First-principles data

| Compound | Case | Method | Remark | Lower limit of log10 of the uptake rate on Mo(110) over that on methylated SiO2 (250 °C) | Lower limit of log10 of the uptake rate on Mo(110) over that on methylated SiO2 (400 °C) | Lower limit of log10 of the uptake rate on Mo(110) over that on methylated SiO2 (550 °C) | Upper limit of log10 of the uptake rate on Mo(110) over that on methylated SiO2 (250 °C) | Upper limit of log10 of the uptake rate on Mo(110) over that on methylated SiO2 (400 °C) | Upper limit of log10 of the uptake rate on Mo(110) over that on methylated SiO2 (550 °C) |
|---|---|---|---|---|---|---|---|---|---|
| bare Mo(110) versus amorphous SiO2 with 4.1 Si-CH3 per nm² | initial uptake of MoOCl4 with no inhibitor, precursor at 10 Pa | transition-state theory on optB88-vdW//r2SCAN+rVV10 (no better than guessing on published processes) | r2SCAN+rVV10 missed its lab check on sticking probabilities; first steps on ideal surfaces, not a film's selectivity; one patch of a glass that a learned potential made; the limits are for a further step that takes 1 s or no time; the slab may have a lower form; this approach missed its lab check on selectivity; uptake on Mo(110) may be too high | 11.1 | 9.5 | 8.4 | 16.3 | 13.6 | 13.4 |